We ran PET-OMAD-S (machine-learned potential) on the W₃Ge₂Si₄ (100) surface (C2/m) (11.9 Å thick film) and found that its surface energy per unit area is 2.66 J/m². When the MgCdTe₂ (112̄0) surface (R3m) (9.3 Å thick film) is calculated with DFT-PBE, the surface energy per unit area is 0.25 J/m². When the GdNiSi (100) surface (P4/nmm) (8.0 Å thick film) is calculated with PET-OMat-S (machine-learned potential), the surface energy per unit area is 1.10 J/m². When the Pb₃C₂Ge (112̄0) surface (P3m1) (6.0 Å thick film) is calculated with DFT-PBE, the surface energy per unit area is -0.34 J/m². We ran MACE-MPA-0 (machine-learned potential) on the GdCuAs₂ (100) surface (P4/nmm) (5.9 Å thick film) and found that its surface energy per unit area is 1.04 J/m². We ran DFT-PBE on the WMo₅ (100) surface (P2/m) (8.2 Å thick film) (remark: doubtful: it includes the strain energy of another functional's geometry) and found that its surface energy per unit area is 3.14 J/m². We ran DFT-r2SCAN on the SnGeO₄ (001) surface (P2/c) (10.1 Å thick film) (remark: doubtful: it includes the strain energy of another functional's geometry) and found that its surface energy per unit area is 1.80 J/m². We ran DFT-PBEsol on the InBNSb (112̄0) surface (R3m) (5.4 Å thick film) and found that its surface energy per unit area is 0.66 J/m². When the hexagonal PtSn (101̄0) surface (14.3 Å thick film) is calculated with PET-OMat-S (machine-learned potential), the surface energy per unit area is 0.77 J/m². When the Al₂Se₃ (010) surface (Cc) (10.0 Å thick film) is calculated with CHGNet 0.3.0 (machine-learned potential), the surface energy per unit area is 0.23 J/m². We ran DFT-PBE on the CaAg (100) surface (Cmcm) (6.1 Å thick film) and found that its surface energy per unit area is 0.67 J/m². When the NaCl-type SrO (001) surface (12.8 Å thick film) is calculated with PBE+D4 (remark: doubtful: it includes the strain energy of another functional's geometry), the surface energy per unit area is 0.65 J/m². We ran PET-MAD-S 1.6 (machine-learned potential) on the Cs₂PdC₂ (112̄0) surface (P3̄m1) (5.8 Å thick film) and found that its surface energy per unit area is 0.15 J/m². We ran DFT-PBEsol on the (100) surface of Hf2Zr3N5 (C2/m) (18.5 Å film) and found that its surface energy per unit area is 2.90 J/m². We ran MACE-MPA-0 (machine-learned potential) on the thortveitite-type Cd₂As₂O₇ (110) surface (5.5 Å thick film) and found that its surface energy per unit area is 0.45 J/m². We ran DFT (LDA) on the PtTe₂ (112̄0) surface (P3̄m1) (4.1 Å thick film) and found that its surface energy per unit area is 0.82 J/m².